Simulation summary

Formula; Symmetry; Case; Functional; Result
calcium orthostannate; Pbam; Mn_Ca center, site fraction 1/8; PBEsol+SOC; "net magnetic moment of the simulation cell (spin only) 5 μ_B; largest local magnetic moment (spin contribution) 4.438 μ_B; magnitude of the largest atomic orbital magnetic moment 0.000 μ_B"
RbLiAg2Br4; I222; Cd_Ag center, site fraction 1/8; DFT (r2SCAN); "net magnetic moment of the simulation cell (spin only) 1 μ_B; largest local magnetic moment (spin contribution) 0.277 μ_B"